Calculated properties

At the DFT (r2SCAN) level, rhombohedral In2Al2P3Sb (space group No. 160) ((11-20)-plane biaxial strain: +1%) shows a V/N of 26 Å³/atom.